Computed values

- B6C (R-3m): MS-B86bl (remark: doubtful: the average over energy may be far from the value at the Fermi level itself, and can even change the other way) density of states within about 0.4 eV of the Fermi level 0.145 states/eV per atom
- Ca2Zn3InGa4 (C222): r²SCAN density of states within about 0.4 eV of the Fermi level 0.285 states/eV per atom
- Pt4NiCu11 (Fmmm), Pt_Cu^{0} center (site 5 of 5), 32-atom cell: r²SCAN density of states within about 0.4 eV of the Fermi level 0.646 states/eV per atom
- TiAl2 (Cmmm), Mn substituting for Ti, 1 in 12: PBEsol density of states within about 0.4 eV of the Fermi level 0.502 states/eV per atom, spin polarisation near the Fermi level 2.23 %, net spin moment of the cell 2.634 μB, largest spin moment on one atom 2.623 μB
- Ga2Al2N3As (Cm), As_Ga^{0} center (site 3 of 4), 32-atom cell: r²SCAN density of states within about 0.4 eV of the Fermi level 0.052 states/eV per atom
- Y2Ge (P31m), As_Ge center (site 2 of 2), 1 in 9: HSE06 density of states within about 0.4 eV of the Fermi level 0.857 states/eV per atom
- Ti2ZnSb3 (P-4m2), Au_Zn center, 1 in 4: HSE06 density of states within about 0.4 eV of the Fermi level 0.481 states/eV per atom
- La8P3Se5 (R-3m), Se_P^{0} center, 32-atom cell: r2SCAN+rVV10 density of states within about 0.4 eV of the Fermi level 0.450 states/eV per atom
- TiHf2TaSe8 (P2/m), Te_Se center (site 2 of 4), 1 in 16: HISS density of states within about 0.4 eV of the Fermi level 0.247 states/eV per atom
- CaNb11Au4 (C2), middle pair: r2SCAN+SOC density of states within about 0.4 eV of the Fermi level 0.954 states/eV per atom
- Ti3Ag4 (I4/mmm): PBEsol density of states within about 0.4 eV of the Fermi level 0.659 states/eV per atom, spin polarisation near the Fermi level 8.01 %, largest spin moment on one atom 0.497 μB
- CaMgLa4Zn6 (I4/mmm): HSE03 density of states within about 0.4 eV of the Fermi level 0.673 states/eV per atom, highest zone-centre vibration of the computed cell 185.4 cm⁻¹
- Co6Hf2ZrSi6 (Fmmm), Bi_Si center (site 2 of 2), 1 in 18: r2SCAN+rVV10 density of states within about 0.4 eV of the Fermi level 0.513 states/eV per atom
- La2Cu4Ga3Sn (P-4m2), Sn_Ga^{0} center (4-fold site), 30-atom cell: HISS density of states within about 0.4 eV of the Fermi level 0.403 states/eV per atom
- Zr5AlSb3 (P63/mcm), neutral Sb-on-Al antisite, 36-atom cell: PBEsol density of states within about 0.4 eV of the Fermi level 0.478 states/eV per atom
- IrCu2Al9 (P4/mmm), Si substituting for Al (site 4 of 4), 1 in 36: r²SCAN density of states within about 0.4 eV of the Fermi level 0.328 states/eV per atom